Crystal	Space group	Method	Elastic constant (C11) [GPa]	Elastic constant (C12) [GPa]	Elastic constant (C44) [GPa]
vacancy-ordered double perovskite Rb2PdCl6	Fm-3m	r2SCAN+rVV10	30.3	14.6	13.9